formula & symmetry & system & method & remark & result & lab value \\
\hline
Co2Al5 & P63/mmc & Zn substituting for Co (6-fold site), 1 in 8 & PBEsol & - & energy of substitution 2.61 eV & - \\
Mg$_2$Zn$_4$S$_3$Se$_3$ & #6 & - & r2SCAN & - & lattice parameter along the a axis 6.893 Å; unit-cell parameter b 3.976 Å; unit cell dimension c 9.716 Å & - \\
Nb$_5$Mo$_4$Ru & #123 & - & PBEsol & without LO-TO splitting & highest-frequency Γ mode without LO–TO splitting 259 cm-1 & - \\
TiWSi & Pnma & Mg substituting for Ti, 1 in 8 & PBEsol+DMFT & - & largest long-lived d-shell local moment in the paramagnetic state 0.089 Bohr magnetons; max. instantaneous d moment 1.603 Bohr magnetons & - \\
Pd$_2$Au$_5$AgHg & #8 & - & PBEsol & - & formation energy -0.07 eV atom⁻¹ & - \\
(101) tetragonal silver tantalate surface & - & 9.6 Å thick film & HSEsol & - & calculated smallest valence-to-conduction band gap at the same k-point 3.513 eV & - \\
Hf$_3$Zr$_4$N$_7$ & #12 & $\mathrm{V_{Hf}}^{0}$ defect (site 2 of 2), calculated in a cell of 42 atoms & r2SCAN+SOC & - & density of states within about 0.4 eV of the Fermi energy 0.280 states/eV per atom & - \\
Ca$_6$FeN$_5$ & #193 & - & mBEEF & - & density of states within about 0.4 eV of the Fermi energy 0.198 states/eV per atom; spin polarization around the Fermi energy 99.71 %; largest single-site spin moment (m$_{max}$) 2.408 Bohr magnetons & - \\
ordered Hf$_{0.5}$Zr$_{0.5}$S$_{1.75}$Se$_{0.25}$ & #8 & 2D sheet, 1L & HSE06+D3(BJ) & - & valence band maximum below the vacuum level 6.79 eV & - \\
(100) trirutile zinc tantalate surface & - & 4.7 Å thick film & GW (G0W0@r2SCAN) & - & calculated band gap 6.57 eV & bulk ZnTa2O6 (Pbcn): band gap = 4.36 eV \\
LiCdPSe4 & I-4 & (100) surface, 12.4 Å film & LDA & doubtful: it includes the strain energy of another functional's geometry & surface energy σ 0.32 J/m² & - \\
Zn$_2$Cr$_3$GaSe$_8$ & #166 & $\mathrm{Ga_{i}}^{0}$ defect, calculated in a cell of 28 atoms & PBEsol+DMFT & not the ground state & largest long-lived d-shell local moment in the paramagnetic state 3.494 Bohr magnetons; max. instantaneous d moment 3.668 Bohr magnetons & - \\
BaGdO2 & C2/m & - & BEEF-vdW & - & density of states within about 0.4 eV of the Fermi energy 0.595 states/eV per atom; spin polarization around the Fermi energy -57.17 %; largest single-site spin moment (m$_{max}$) 6.692 Bohr magnetons & - \\
In$_2$TeS$_4$ & #87 & - & PET-OMat-S (machine-learned potential) & - & bulk modulus B 14 GPa & - \\
Y3GeTe2 & P-3m1 & neutral B interstitial, 24-atom cell, from the pure elements & PBEsol & - & formation energy 2.62 eV & - \\
Rb2TeBr4I2 & I4/m & (101) surface, 19.1 Å film & r2SCAN+rVV10 & - & surface energy σ 0.14 J/m² & - \\